Calculated properties

1. C7Sn (P-43m, cubic): DFT (r2SCAN) calculated smallest direct gap 1.660 eV
2. CoCu2Ni2 (R3m, rhombohedral): DFT (r2SCAN) (remark: doubtful: it includes the strain energy of another functional's geometry) formation energy per atom 0.05 eV atom⁻¹